Calculated properties

Calculations on a Si dangling bond (backed by three Si, a model of the Pb1 centre) near the interface of SiO2/Si(001) (0.6 Å into the Si from interface 2, total charge 0, reaction: Si• + H2 → Si-H + H) with LC-ωPBE (remark: one path at one site in one model; the same calculation in HSE06 missed its lab check) yield a forward activation energy of 0.99 eV.
Calculations on a Si dangling bond (backed by two Si and one Ge, a model of the Pb1 centre) near the interface of SiO2/Si0.75Ge0.25(001) interface with the Si0.75Ge0.25 strained to Si (1.0 Å into the Si0.75Ge0.25 from interface 1, total charge 0, reaction: Si-H → bare Si + H in a nearby bond) with HSE06 (remark: one path at one site in one model; this method missed its lab check) yield a forward activation energy of 2.67 eV, a reverse reaction barrier of 0.63 eV and an energy of the final state relative to the initial state of 2.04 eV.